DFT results

the Si-doped Σ5 (001) twist grain boundary of bcc W (substituting for W, 1.99 solute atoms per nm²) was studied in r2SCAN meta-GGA, where its d_min(Si-W) equals 2.61 Å, its net Bader charge of the Si solute atom equals -0.48 e and its grain boundary expansion relative to the clean boundary, measured along the boundary normal equals 0.00 Å.